[PBE] Ga₃P₂As in #20: ΔE vs. I4̄m2 order = -2.184 meV per atom
[HSE06] SbOBr₃ in #12: calculated smallest direct gap = 0.913 eV